The band of the Si-O stretch of OH bonded to Si (4 modes per cell) at the reacting site before the step O-H* + Hf(NMe2)4 → O-Hf(NMe2)3* + HNMe2 on β-Si$_{3}$N$_{4}$(0001) with 6.0 OH/nm² and 6.0 NH/nm² (1.5 nm² per periodic cell) was studied in GGA-PBEsol (remark: not checked against measurements; rough, from few k-points), where its in-plane IR intensity per cell (x + y) equals 650 km/mol.
A Si atom (bonded to 1 H at 1.51 Å and 3 Si at 2.32 to 2.35 Å; bonded to the added H; 2.2 Å into the Si from the interface) at In on Si's site with added H (charge 0; 3.2 Å into the Si from the interface) in a stack of SiO$_{2}$/Si(001) was studied in r²SCAN ΔSCF on HSE06 geometries (remark: atoms' shifts narrowly missed their lab check; one small model of the interface; the frozen core made Si's shifts 12% too large in test molecules), where its Si 2p core-level shift relative to the mean binding energy inside defect-free Si equals 0.17 eV.
An In atom (bonded to 6 O; 3.33 Å from the defect) at interstitial H (charge -1; as H on metal; nearest metals Ga at 1.6 Å, In at 2.8 Å, In at 3.1 Å, In at 3.3 Å and Ga at 3.3 Å) in amorphous phase of In-Ga-Zn-O with 4:1:1 cation stoichiometry was studied in LAK on r²SCAN geometries (remark: such values missed their lab check, which had only other elements; a learned potential made the glass; usually not the lowest form at this charge), where its C_Q (e²qQ/h) of ¹¹⁵In equals 202 MHz.
Within binary-encounter-Bethe (BEB) theory on G0W0 levels//ωB97X-D3(BJ), gaseous WO(OH)2 (name: dihydroxooxotungsten) (remark: not checked against measurements) is found to have a total electron impact ionisation cross-section at 50 eV of 10.0 Å², a total electron impact ionisation cross-section at 70 eV of 10.8 Å², a total electron impact ionisation cross-section at 100 eV of 10.8 Å², a total electron impact ionisation cross-section at 200 eV of 8.99 Å², a total electron impact ionisation cross-section at 500 eV of 5.51 Å² and a total electron impact ionisation cross-section at 1000 eV of 3.41 Å².
Within rev-vdW-DF2, the band of the O-H stretch of weakly hydrogen-bonded OH bonded to Si (one mode per cell) at the reacting site before the step O-Hf(C5H5)(OH)2* + H2O → O-Hf(OH)3* + CpH (earlier: HfCp(NMe2)3 binds at O-H and loses NMe2 as HNMe2, then H2O replaces the grafted group's NMe2 with OH, releasing HNMe2 (twice)) on α-cristobalite SiO$_{2}$(101) slab bearing 4.9 single silanols (≡Si-OH) per square nanometer of surface (1.6 nm² per periodic cell) is found to have a mean bond distance of the stretching bonds of 0.984 Å.
Within ωB97M-V/C-PCM//B3LYP-D4, the cleavage of the Ti–O bond by HCl in water for the Ti(OH)$_{2}$F-OTi(OH)$_{3}$ cluster model of TiO$_{2}$ (route starting with metal binding of the new group, in 1 M pre-associated etchant with 3 extra explicit solvent waters) (remark: this method missed its lab check; includes the metal's uptake of water; the metal may hold too few waters; forms with a further bridge, which can be much lower, were left out) is found to have a free energy of the pre-reaction complex with respect to the isolated reactants at 25 °C of -59.5 kJ mol⁻¹, a Gibbs free energy change at 25 °C from the separated reactants to transition state 1 (Ti-Cl bond-forming step) of -13.1 kJ mol⁻¹, a Gibbs free energy change from the separated reactants to the bond-intact intermediate bearing a new non-water ligand on the metal center at 25 °C of -51.0 kJ mol⁻¹, a Gibbs energy at 25 °C of the second transition state, where the titanium–oxygen bond breaks, referenced to infinitely separated reactants of -1.5 kJ mol⁻¹ and a product-complex free energy at 25 °C, referenced to the free reactants of -31.7 kJ mol⁻¹.
Within rev-vdW-DF2, a single Sn adatom on bare tetragonal W2N(001), of the β-Mo2N type (remark: the surface is metastable, as it has a lower form) is found to have a closest W separation at the energetically most favourable adsorption site of 2.85 Å, a Δz from the clean surface's topmost atom, at the most stable binding site of 1.70 Å, a QTAIM (Bader) charge at the minimum-energy site of -0.12 e and an adatom spin moment magnitude (Hirshfeld) at the preferred adsorption site of 0.00 μ_B.
Within HSE06-D3(BJ)//r²SCAN+rVV10, the etch step (*Ge)(*GeH)GeI2 + HI(g) → (*Ge)GeI3 + *GeH2 (HI breaking the Ge-Ge chain bond; once the site has reacted with 1 HI) on H-terminated Ge(110) (one H per surface Ge atom) (A$_{cell}$ = 1.36 nm²) (remark: r2SCAN+rVV10 missed its lab check on barriers; a higher saddle may lie on the way; a lower path may exist; other bonds change too; the saddle covers only a later part of the step; the saddle covers only part of the step) is found to have a reverse barrier height of 2.37 eV.
An O atom (bonded to C, and to 3 Ta of the surface) of intact adsorbed acetylacetone (enol) on adsorbate-free Ta (110) facet (adsorbed at an areal density of 0.81/nm²) was studied in r²SCAN ΔSCF on r²SCAN+rVV10 geometries (remark: its lab check passed, but had no case like this), where its O 1s core-level binding energy (CLBE, Fermi-level reference, aligned to one measured peak) equals 531.93 eV.
a single Sn adatom on the Ru(10-10) surface was studied in transition-state theory on PBEsol (remark: the same calculation in r2SCAN+rVV10 missed its lab check on barriers), where its single-path hopping rate in the most favourable direction at 25 °C equals 2e+08 s⁻¹, its single-path hopping rate in the most favourable direction at 100 °C equals 1.4e+09 s⁻¹, its single-path hopping rate in the most favourable direction at 250 °C equals 1.2e+10 s⁻¹ and its single-path hopping rate in the most favourable direction at 400 °C equals 4.2e+10 s⁻¹.
Within a mean-field microkinetic model on rev-vdW-DF2 (worse than guessing on published processes), thermal ALD of CoSi2 on Co/Si-terminated CoSi2(110) from Co2(CO)8, then SiCl4, then H2 (doses: 10 Pa for 2 s then 100 Pa for 10 s then 100 Pa for 10 s, with 5 s purges) (remark: this model missed its lab check; growth from the precursor alone may be false; the model has no sink for the precursor's carbon, so any that stays limits growth; unlimited, CVD-like growth from an endless supply of gas, off the film's composition, with solid C favoured) is found to have a net Co growth per cycle at 300 °C of 5.4 atoms/nm², a net Si growth per cycle at 300 °C of 0.00 atoms/nm², a net Co growth per cycle at 400 °C of 58 atoms/nm² and a net Si growth per cycle at 400 °C of 0.021 atoms/nm².
Within GGA-PBEsol, Nb_3 cluster on the clean InP(110) surface (lowest-energy isomer located, incl. any surface reaction) (remark: the same calculation in r2SCAN+rVV10 missed its lab check; an atom lies within the surface; it reacts with the surface, and a lower structure may well be missing) is found to have an energy per atom above the bulk-metal reference of 0.57 eV.
Within PBEsol + transition-state theory with r²SCAN vibrations, Al6Re in Cmcm (0.2 at.% excess Al) (remark: the same calculation in r2SCAN missed its lab check on diffusion in compounds; a lower path may exist) is found to have an E$_{a}$ of the net-transport (non-tracer) diffusivity of Al along a at 300 °C of 1.76 eV, a lg D of Al parallel to a at 100 °C, mass-transport diffusivity rather than tracer diffusivity, D in cm² s⁻¹ of -26.4, a lg D of Al parallel to a at 300 °C, mass-transport diffusivity rather than tracer diffusivity, D in cm² s⁻¹ of -18.1 and a lg D of Al parallel to a at 400 °C, mass-transport diffusivity rather than tracer diffusivity, D in cm² s⁻¹ of -15.8.
the gas-phase protolysis MoO(NH2)2Cl2 + NH3 → MoO(NH2)3Cl + HCl was studied in PW6B95-D3(BJ)//ωB97X-D3(BJ) (remark: the same calculation in ωB97M-V missed its lab check on transition metals' reaction enthalpies), where its H(products) − H(reactants) at 298 K equals 39.8 kJ mol⁻¹.
Within rev-vdW-DF2, H$_{2}$O on Rh(100) is found to have a ΔZPVE on adsorption of 0.07 eV, an adsorbate net charge from Bader charge analysis of 0.06 e, an adsorbate-induced work function change, one adsorbate per 1.16 nm² of -0.40 eV and a highest unscaled harmonic adsorbate frequency ω$_{max}$ of 3635 1/cm.
Within LAK with a full core hole on r²SCAN geometries, an O atom (neighbours Ga at 1.81 Å (which has 4 O), Ga at 1.85 Å (4 O), Ga at 1.97 Å (5 O)) in non-crystalline In-Ga oxide of metal composition In:Ga = 1:5 (defect-free quenched configuration #1, spectral broadening 1 eV, measured ZnO peak used as the energy calibration standard) (remark: not checked against measurements; a learned potential made the glass) is found to have an O K-edge XAS peak cross-section (1st of 2 peaks) of 1.26 Mb and a σ$_{abs}$ at O K-edge peak 2 of 2 of 0.39 Mb.
Within optB88-vdW//rev-vdW-DF2, the reaction Ir(C2H4)2(acac)* → Ir(C2H4)(acac)* + C2H4* on Ir(111) precovered with 5.6 NH per nm² (1.61 nm² cell, acac: acetylacetonate) (remark: the same calculation in rev-vdW-DF2 missed its lab check on clean surfaces' barriers; the layer has a lower arrangement that the search missed; the layer rearranges into a higher form than its reference, and a lower one may exist; the search may have missed a lower arrangement of the layer) is found to have an activation energy (E$_{a}$) relative to the adsorbed reactant state of 0.98 eV.
Within rev-vdW-DF2, CH3CHCHN(CH3)CH3 adsorbed on Al-terminated Ni2Al3(10-11) is found to have a ΔZPVE on adsorption of 0.03 eV, an adsorbate net charge from Bader charge analysis of -1.50 e, an adsorbate-induced work function change, one adsorbate per 1.21 nm² of -0.49 eV and a highest unscaled harmonic adsorbate frequency ω$_{max}$ of 3017 1/cm.
S on O's site next to interstitial H in β-Ga2O3 in C2/m (on the O site with 3 Ga neighbours at a mean 1.91 Å, net spin 1 μB at charge +2 and 0 μB at charge +1) was studied in DD-r²SCAN (remark: one charge is never the lowest (negative U); the pair isn't bound at some charges; such values missed their lab check), where its vertical transition energy for radiative electron capture, initial charge state +2 equals 2.99 eV and its vertical optical ionization energy, electron to the conduction band, initial charge state +1 equals 5.13 eV.
Sc-for-Al substitution at the metastable form of the commensurate interface of Al$_{3}$Sc(111) with N-terminated wurtzite-type AlN(000-1) (interface supercell with 4:13 surface cells, twist 13.9°, AlN strain components 3.2% and 3.2%, 1 antisite atom per 1.16 nm²) was studied in r²SCAN (remark: this method missed its lab check; an idealized interface, with no sites tried inside the AlN; the clean interface may be only metastable; the fracture surfaces are metastable; the conductor would break within itself first; includes a transfer of charge that parted faces wouldn't have), where its Rice–Wang change in the work of separation per antisite atom on the AlN fracture surface (negative if embrittling) equals -4.29 eV and its change in the ideal work of separation per unit area, antisite on the AlN fracture surface equals -0.59 J m⁻².
An H atom (neighbours Zn at 1.76 Å (which has 4 O), In at 1.86 Å (4 O), In at 2.38 Å (5 O); nearest O at 2.43 and 2.46 Å) at an O vacancy with one H 2.7 Å away (charge 0; as H on metal; the missing O was bonded to 1 In and 3 Zn; the metals nearest to the vacant site are Zn at 1.8 Å, Zn at 1.9 Å, Zn at 1.9 Å, In at 2.6 Å and In at 2.9 Å) in non-crystalline In-Zn oxide of metal composition In:Zn = 1:2 was studied in HSE06 on r²SCAN geometries (remark: a learned potential made the glass; it may ionize in a larger cell; this form is never the stable one in HSE06), where its integrated s spin density within the atom's PAW sphere equals 0.009 electrons.
Within binary-encounter-Bethe (BEB) theory on G0W0 levels//ωB97X-D3(BJ), gaseous RhCp(CNMe) (name: (cyclopentadienyl)(methyl isocyanide)rhodium) (remark: not checked against measurements; a ground state's spin is unsure) is found to have a maximum of the total ionization cross section σ$_{ion}$(E) for electron collisions of 28.1 Å² and an E(σ$_{max}$) for electron-impact ionization of 71 eV.
Within r²SCAN on r²SCAN+rVV10 geometries, a surface Zn atom (bonded to 2 F and 2 O, and to Cl of the adsorbate; 1.2 Å below the adsorbate-free surface's top heavy atom) beside reacted AlCl3 (split into AlCl2 (on F and O) and Cl (on Zn)) on fluorinated wurtzite ZnO(10-10), with 11.9 F per nm² (coverage 0.75 per nm²) (remark: the surface is metastable, as it has a lower form; other products may be lower) is found to have a Bader charge on Zn in the ground state of 1.35 e and a final-state partial charge on Zn from Bader analysis, including the charge of the core hole of 1.94 e.
gaseous Fe(C4H6)(CO) (name: (butadiene)(carbonyl)iron) was studied in binary-encounter-Bethe (BEB) theory on Hartree-Fock orbitals with an ωB97M-V threshold (remark: not checked against measurements; spin-contaminated), where its total electron impact ionisation cross-section at 8 eV equals 0.165 Å², its total electron impact ionisation cross-section at 10 eV equals 0.778 Å², its total electron impact ionisation cross-section at 12 eV equals 1.44 Å² and its total electron impact ionisation cross-section at 15 eV equals 2.51 Å².
The B-Mg pair (BSi–MgSi) in 4H-SiC (4H polytype, charge 0, spin 3/2, on the quasi-cubic site of Si and the quasi-cubic site of Si, about C1 symmetry, nucleus: C with 3 Si at 1.85 to 1.87 Å and 1 Mg at 2.15 Å, 3.63 Å from the atom with the most spin) was studied in r²SCAN on HSE06 geometries (remark: the ground state is unsure; in a test radical the isotropic part was over 25% off the all-electron value), where its isotropic ¹³C hyperfine coupling constant equals 17.1 MHz and its dipolar part of the ¹³C hyperfine interaction, (A∥ − A$_{iso}$)/2 equals 11.1 MHz.
An O atom (bonded to 4 Zn; 3.82 Å from the defect) at an O vacancy (charge 0; the missing O was bonded to 2 Ga and 1 Zn; nearest metals Zn at 1.5 Å, Ga at 1.8 Å, Ga at 2.1 Å, Zn at 3.1 Å and Zn at 3.3 Å) in amorphous phase of In-Ga-Zn-O with 1:1:2 cation stoichiometry was studied in HSE06 on r²SCAN geometries (remark: such values missed their lab check; a learned potential made the glass; includes a lasting rearrangement of the glass), where its ¹⁷O quadrupole coupling C_Q (eQV_zz/h) equals -2.74 MHz.
Within r²SCAN, Mn replacing Al at the Σ11(113)[1-10] symmetric tilt GB of L1_2-Al$_{3}$Sc (Al-site substitution at the site of greatest compression, GB area per solute 1.11 nm²) (remark: not checked against measurements) is found to have a segregation energy E$_{seg}$ (zero: solute substituting in bulk Al$_{3}$Sc, negative: bound) of 0.16 eV.
a shorted capacitor of wurtzite Al0.67Sc0.33N (0001) between Al(111) electrodes (8 cation planes thick, ordered alloy with zigzag chains of the rarer cation, fcc Al strained to fit the film, abrupt single-domain model, polarized from bottom to top, with one N vacancy in the layer of cation plane 5 from the bottom, one per 55 Å², neutral cell, planes counted from the interface that the polarization points away from) was studied in r²SCAN+rVV10 (remark: not checked against measurements; an electrode reconstructed), where its layer-projected DOS at the Fermi energy, cation layer 7 equals 0.0089 per eV per cation and its layer-projected DOS at the Fermi energy, cation layer 8 equals 0.060 per eV per cation.
An O atom (bonded to 1 In and 3 Zn at 1.97 to 2.11 Å) in amorphous In-Zn oxide (In:Zn = 1:1) (defect-free, quenched sample 6) was studied in HSE06 on r²SCAN geometries (remark: such values missed their lab check; a learned potential made the glass; the sign means little, as η is near 1), where its ¹⁷O quadrupole coupling C_Q (eQV_zz/h) equals -2.57 MHz.
Within r²SCAN, an In atom (bonded to 6 O at 2.14 to 2.45 Å) in amorphous In2O3 (defect-free, quenched sample 5) (remark: such values missed their lab check, which had only other elements; a learned potential made the glass) is found to have a C_Q (e²qQ/h) of ¹¹⁵In of 255 MHz and an EFG asymmetry parameter η of 0.38.
InAlP2 (P-4m2) with Sn on 6.25% of the Al sites (6.8×10²⁰ cm⁻³) (ordered alloy, periodic array of neutral dopants, at the undoped r2SCAN lattice, no spin-orbit coupling) was studied in TASK on r²SCAN geometries (remark: not checked against measurements), where its Sn contribution to the conduction band minimum equals 3.3 % and its exchange splitting of the conduction band minimum (minority minus majority spin) equals 0.023 eV.
Vacancy-mediated Li diffusion in Os in P6$_{3}$/mmc, hexagonal (Os-site substitutional–vacancy pair, vacancy also on the Os site) was studied in PBEsol on r²SCAN geometries (remark: the same calculation in r2SCAN missed its lab check on differences between solutes), where its Q with thermal equilibrium vacancies equals 6.07 eV and its E$_{a}$ for diffusion at constant c$_{v}$ equals 2.59 eV.